Crystal & Symmetry & Functional & Magnetic moment per atom [μB per atom] \\
\hline
CuMnV2O6 & R3, rhombohedral & r2SCAN meta-GGA & 0.60 \\